DFT results

BiTaS4 (No. 187)
functional: PBE+D3(BJ)
calculated band gap: 0.0 eV

Sn2SiGeO8 (Immm), -0.75% biaxial strain in the (001) plane
functional: PBE
calculated band gap: 1.5 eV

GeSi2 (No. 8), +1.5% [001] uniaxial strain
functional: HSE06
calculated band gap: 1.0 eV

ScGeBi3Se7 (P3m1), +5.4% shear strain between [0001] and [11-20]
functional: r2SCAN+rVV10
calculated band gap: 0.9 eV